Simulation summary

HSE06 (partly with r2SCAN force constants) + T-matrix and Boltzmann transport run on alpha-Al2O3 [R-3c], As on O's site, charge -1, no free-carrier scattering, 1e20 defects/cm³, averaged over directions (remark: the same calculation in r2SCAN missed its lab check on dopants that give free carriers) finished: κ_lat at 300 K with the defects modeled as pure mass disorder = 31.4 W m⁻¹ K⁻¹
r2SCAN + T-matrix and Boltzmann transport run on zinc-blende BP, C on the B site (C_B), neutral, 1 unpaired electron (remark: this method missed its lab check; leaves out scattering by the defect's spin or reorientation; sensitive to a small gap between the defect's levels) finished: κ_lat(300 K) at a defect concentration of 1×10¹⁷ cm⁻³ = 473 W m⁻¹ K⁻¹, lattice thermal conductivity at 300 K for a defect concentration of 1 × 10¹⁸ cm⁻³ = 472 W m⁻¹ K⁻¹, phonon thermal conductivity at 300 K and a defect density of 1 × 10¹⁹ cm⁻³ = 465 W m⁻¹ K⁻¹, κL at 300 K with 1 × 10²⁰ defects/cm³ = 406 W m⁻¹ K⁻¹, κL at 300 K with 1 × 10²¹ defects/cm³ = 225 W m⁻¹ K⁻¹
r2SCAN + T-matrix and Boltzmann transport run on MgO, P on the Mg site (P_Mg), charge +1, no free-carrier scattering (remark: this method missed its lab check on dopants that give free carriers; the defect's scattering is probably a little low) finished: κ_lat(300 K) at a defect concentration of 1×10¹⁷ cm⁻³ = 53.8 W m⁻¹ K⁻¹, lattice thermal conductivity at 300 K for a defect concentration of 1 × 10¹⁸ cm⁻³ = 53.5 W m⁻¹ K⁻¹, phonon thermal conductivity at 300 K and a defect density of 1 × 10¹⁹ cm⁻³ = 51.5 W m⁻¹ K⁻¹, κL at 300 K with 1 × 10²⁰ defects/cm³ = 39.7 W m⁻¹ K⁻¹, κL at 300 K with 1 × 10²¹ defects/cm³ = 20.6 W m⁻¹ K⁻¹
HSE06 (partly with r2SCAN force constants) + T-matrix and Boltzmann transport run on AlN, Zn interstitial defect (Zn_i), neutral, averaged over directions (remark: the same calculation in r2SCAN missed its lab check) finished: κ_lat(300 K) at a defect concentration of 1×10¹⁷ cm⁻³ = 338 W m⁻¹ K⁻¹, lattice thermal conductivity at 300 K for a defect concentration of 1 × 10¹⁸ cm⁻³ = 325 W m⁻¹ K⁻¹, phonon thermal conductivity at 300 K and a defect density of 1 × 10¹⁹ cm⁻³ = 253 W m⁻¹ K⁻¹, κL at 300 K with 1 × 10²⁰ defects/cm³ = 112 W m⁻¹ K⁻¹, κL at 300 K with 1 × 10²¹ defects/cm³ = 35.4 W m⁻¹ K⁻¹
HSE06 (partly with r2SCAN force constants) + T-matrix and Boltzmann transport run on wurtzite GaN [P63mc], S on N's site, charge +1, no free-carrier scattering, 1e20 defects/cm³ (remark: the same calculation in r2SCAN missed its lab check on dopants that give free carriers; the defect's scattering is probably a little low) finished: lattice thermal conductivity perpendicular to the c axis at 300 K = 163 W m⁻¹ K⁻¹, lattice thermal conductivity along the c axis at 300 K = 158 W m⁻¹ K⁻¹
HSE06 (partly with r2SCAN force constants) + T-matrix and Boltzmann transport run on Ge, substitutional W (W_Ge), neutral, 2 unpaired electrons (remark: the same calculation in r2SCAN missed its lab check; leaves out scattering by the defect's spin or reorientation; from a small supercell, whose images affect the defect strongly) finished: κ_lat(300 K) at a defect concentration of 1×10¹⁷ cm⁻³ = 66.4 W m⁻¹ K⁻¹, lattice thermal conductivity at 300 K for a defect concentration of 1 × 10¹⁸ cm⁻³ = 65.3 W m⁻¹ K⁻¹, phonon thermal conductivity at 300 K and a defect density of 1 × 10¹⁹ cm⁻³ = 58.2 W m⁻¹ K⁻¹, κL at 300 K with 1 × 10²⁰ defects/cm³ = 38.3 W m⁻¹ K⁻¹, κL at 300 K with 1 × 10²¹ defects/cm³ = 15.5 W m⁻¹ K⁻¹
r2SCAN + T-matrix and Boltzmann transport run on 3C-SiC [F-43m, #216], Ti interstitial defect (Ti_i), charge +4, no free-carrier scattering, 1e20 defects/cm³ (remark: this method missed its lab check on dopants that give free carriers; the defect's scattering is probably a little low; may not be converged in the phonon mesh) finished: LTC at 300 K with a 20 nm boundary MFP = 24.8 W m⁻¹ K⁻¹, LTC at 300 K with a 100 nm boundary MFP = 50.1 W m⁻¹ K⁻¹, LTC at 300 K with a 1000 nm boundary MFP = 94.5 W m⁻¹ K⁻¹
r2SCAN + T-matrix and Boltzmann transport run on ZnInGaO4 [R3m, #160], Nb on the Ga site (Nb_Ga), ordered model, charge +2, no free-carrier scattering, averaged over directions (remark: this method missed its lab check on dopants that give free carriers; the defect's scattering is probably a little low; the real, disordered material conducts heat much less well) finished: κ_lat(300 K) at a defect concentration of 1×10¹⁷ cm⁻³ = 24.8 W m⁻¹ K⁻¹, lattice thermal conductivity at 300 K for a defect concentration of 1 × 10¹⁸ cm⁻³ = 24.7 W m⁻¹ K⁻¹, phonon thermal conductivity at 300 K and a defect density of 1 × 10¹⁹ cm⁻³ = 24.4 W m⁻¹ K⁻¹, κL at 300 K with 1 × 10²⁰ defects/cm³ = 22.1 W m⁻¹ K⁻¹, κL at 300 K with 1 × 10²¹ defects/cm³ = 14.5 W m⁻¹ K⁻¹
PBEsol (partly with r2SCAN force constants) + T-matrix and Boltzmann transport run on bixbyite In2O3 [Ia-3], interstitial Cu, charge +1, no free-carrier scattering, 1e20 defects/cm³ (remark: the same calculation in r2SCAN missed its lab check on dopants that give free carriers; the defect's scattering is probably a little low; rough, as an atom is too loosely held to be harmonic) finished: κL (300 K, massless defect, IFC perturbation only) = 6.49 W m⁻¹ K⁻¹
PBEsol (partly with r2SCAN force constants) + T-matrix and Boltzmann transport run on GaAs, Ag on the Ga site (Ag_Ga), charge -2, no free-carrier scattering, 1e20 defects/cm³ (remark: the same calculation in r2SCAN missed its lab check on dopants that give free carriers) finished: κ_lat at 300 K with the defects modeled as pure mass disorder = 32.0 W m⁻¹ K⁻¹
r2SCAN + T-matrix and Boltzmann transport run on zinc-blende InAs [F-43m], Ta on In's site, charge +2, no free-carrier scattering (remark: this method missed its lab check on dopants that give free carriers; the defect's scattering is probably a little low; the change in the bonds probably reaches beyond the atoms calculated; the host's gap nearly or wholly closes in this functional) finished: κ_lat(300 K) at a defect concentration of 1×10¹⁷ cm⁻³ = 24.1 W m⁻¹ K⁻¹, lattice thermal conductivity at 300 K for a defect concentration of 1 × 10¹⁸ cm⁻³ = 23.9 W m⁻¹ K⁻¹, phonon thermal conductivity at 300 K and a defect density of 1 × 10¹⁹ cm⁻³ = 21.8 W m⁻¹ K⁻¹, κL at 300 K with 1 × 10²⁰ defects/cm³ = 13.6 W m⁻¹ K⁻¹, κL at 300 K with 1 × 10²¹ defects/cm³ = 5.75 W m⁻¹ K⁻¹
HSE06 (partly with r2SCAN force constants) + T-matrix and Boltzmann transport run on Si, substitutional Ga (Ga_Si), charge -1, no free-carrier scattering, 1e20 defects/cm³ (remark: the same calculation in r2SCAN missed its lab check on dopants that give free carriers) finished: κ_lat at 300 K with the defects modeled as pure mass disorder = 113 W m⁻¹ K⁻¹, κL (300 K, defect IFC perturbation only) = 152 W m⁻¹ K⁻¹
r2SCAN + T-matrix and Boltzmann transport run on tetragonal rutile SnO2, As on the Sn site (As_Sn), charge +1, no free-carrier scattering, 1e20 defects/cm³ (remark: this method missed its lab check on dopants that give free carriers; the defect's scattering is probably a little low) finished: lattice thermal conductivity perpendicular to the c axis at 300 K = 35.1 W m⁻¹ K⁻¹, lattice thermal conductivity along the c axis at 300 K = 50.7 W m⁻¹ K⁻¹
HSE06 (partly with r2SCAN force constants) + T-matrix and Boltzmann transport run on beta-Si3N4, Ca on the Si site (Ca_Si), charge -2, no free-carrier scattering, 1e20 defects/cm³ (remark: the same calculation in r2SCAN missed its lab check on dopants that give free carriers; the defect's scattering is probably a little low; this method makes the pure crystal's conductivity far too high) finished: lattice thermal conductivity perpendicular to the c axis at 300 K = 45.1 W m⁻¹ K⁻¹, lattice thermal conductivity along the c axis at 300 K = 79.6 W m⁻¹ K⁻¹
HSE06 (partly with r2SCAN force constants) + T-matrix and Boltzmann transport run on AlAs, Cu interstitial defect (Cu_i), charge +1, no free-carrier scattering, 1e20 defects/cm³ (remark: the same calculation in r2SCAN missed its lab check on dopants that give free carriers; the defect's scattering is probably a little low) finished: κL (300 K, massless defect, IFC perturbation only) = 60.9 W m⁻¹ K⁻¹
HSE06 (partly with r2SCAN force constants) + T-matrix and Boltzmann transport run on wurtzite BeO [P63mc], Hf on Be's site, charge +2, no free-carrier scattering, 1e20 defects/cm³, averaged over directions (remark: the same calculation in r2SCAN missed its lab check on dopants that give free carriers; the defect's scattering is probably a little low; rough, as a distortion around the defect is nearly unstable) finished: κL (300 K, defect IFC perturbation only) = 155 W m⁻¹ K⁻¹
r2SCAN + T-matrix and Boltzmann transport run on cubic BN, Na on the B site (Na_B), charge +1, 3 unpaired electrons, no free-carrier scattering, 1e20 defects/cm³ (remark: this method missed its lab check on dopants that give free carriers; the defect's scattering is probably a little low; leaves out scattering by the defect's spin or reorientation) finished: κL (300 K, defect IFC perturbation only) = 335 W m⁻¹ K⁻¹
PBEsol (partly with r2SCAN force constants) + T-matrix and Boltzmann transport run on m-HfO2, In on the Hf site (In_Hf), charge -1, no free-carrier scattering, averaged over directions (remark: the same calculation in r2SCAN missed its lab check on dopants that give free carriers; the defect's scattering is probably a little low; the host's anharmonic force constants fit less well than usual) finished: κ_lat(300 K) at a defect concentration of 1×10¹⁷ cm⁻³ = 13.1 W m⁻¹ K⁻¹, lattice thermal conductivity at 300 K for a defect concentration of 1 × 10¹⁸ cm⁻³ = 13.1 W m⁻¹ K⁻¹, phonon thermal conductivity at 300 K and a defect density of 1 × 10¹⁹ cm⁻³ = 13.1 W m⁻¹ K⁻¹, κL at 300 K with 1 × 10²⁰ defects/cm³ = 12.4 W m⁻¹ K⁻¹, κL at 300 K with 1 × 10²¹ defects/cm³ = 9.12 W m⁻¹ K⁻¹
PBEsol (partly with r2SCAN force constants) + T-matrix and Boltzmann transport run on β-Ga2O3 [C2/m], P on O's site, threefold (two tetrahedral Ga neighbors) O site, charge -1, P relaxed off the site, no free-carrier scattering, 1e20 defects/cm³, averaged over directions (remark: the same calculation in r2SCAN missed its lab check on dopants that give free carriers; the defect's scattering is probably a little low) finished: κL (300 K, defect IFC perturbation only) = 13.3 W m⁻¹ K⁻¹
PBEsol (partly with r2SCAN force constants) + T-matrix and Boltzmann transport run on AlSb, Ga on the Al site (Ga_Al), neutral, 1e20 defects/cm³ (remark: the same calculation in r2SCAN missed its lab check) finished: LTC at 300 K with a 20 nm boundary MFP = 4.68 W m⁻¹ K⁻¹, LTC at 300 K with a 100 nm boundary MFP = 10.6 W m⁻¹ K⁻¹, LTC at 300 K with a 1000 nm boundary MFP = 21.3 W m⁻¹ K⁻¹
HSE06 (partly with r2SCAN force constants) + T-matrix and Boltzmann transport run on diamond (C), substitutional In (In_C), charge +1, 2 unpaired electrons, no free-carrier scattering, 1e20 defects/cm³ (remark: the same calculation in r2SCAN missed its lab check on dopants that give free carriers; leaves out scattering by the defect's spin or reorientation; rough, as its spin state depends on the k-points) finished: LTC at 300 K with a 20 nm boundary MFP = 59.0 W m⁻¹ K⁻¹, LTC at 300 K with a 100 nm boundary MFP = 142 W m⁻¹ K⁻¹, LTC at 300 K with a 1000 nm boundary MFP = 232 W m⁻¹ K⁻¹
r2SCAN + T-matrix and Boltzmann transport run on cubic BAs [F-43m], Ni on B's site, charge -1, 2 unpaired electrons, no free-carrier scattering, 1e20 defects/cm³ (remark: this method missed its lab check on dopants that give free carriers; leaves out scattering by the defect's spin or reorientation) finished: κ_lat at 300 K with the defects modeled as pure mass disorder = 304 W m⁻¹ K⁻¹, κL (300 K, defect IFC perturbation only) = 100 W m⁻¹ K⁻¹